We ran r2SCAN+rVV10 on CuVO4 (Imma) (at 600 K) and found that its κ-weighted median phonon group velocity for transport along the least conductive direction is 2.2 km/s and its τ_median of heat carriers along the axis of smallest κ is 2.3 ps.